Formula; Space group; Case; Theory; ΔEf [eV]
CuThKS3; #63; point defect V_Cu^{0}, 36-atom cell, chemical potentials of the pure elements; MACE-MPA-0 (machine-learned potential); 0.51